Computed values

According to AM05, MgLa2 [P4/mmm, No. 123] has a formation energy of -0.05 eV per atom.
According to r2SCAN+D3(BJ), barium antimonate [C2/m, No. 12] (remark: doubtful) has a hole mass (harmonic mean over directions) of 2.631 m_e.
According to HISS, TaRhPtCu [F-43m] (remark: without LO-TO splitting) has a highest zone-center phonon frequency of 201 cm⁻¹.
According to hybrid DFT (HSE06), KZn2BO3Cl2 [R32, No. 155] (+1.5% (0001) biaxial strain) has a lowest optical phonon at the zone centre (negative if imaginary) of 48.18 cm⁻¹.
According to PET-OMat-S (machine-learned potential), Sc2TiGeN [P4/mmm, No. 123] has a shear modulus (Hill average) of 64.18 GPa, a Young's modulus (Hill average) of 163.5 GPa, an elastic constant C11 of 214.9 GPa, an elastic constant C12 of 50.92 GPa, an elastic constant C13 of 73.38 GPa and an elastic constant C33 of 272.0 GPa.
According to SevenNet-0+D3(BJ) (machine-learned potential), SnBr2I2 [C2/c] (at 3 GPa) has a lowest optical phonon at the zone centre (negative if imaginary) of 24.01 cm⁻¹.
At the DFT-PBEsol level, Si3CGe2 [I-4m2] (-2.4% uniaxial strain along [110]) shows a lowest optical phonon at the zone centre (negative if imaginary) of 79.54 cm⁻¹.
At the rVV10 level, Al4Se3S3 [Cm] (remark: doubtful) shows a hole mass (harmonic mean over directions) of 0.712 m_e.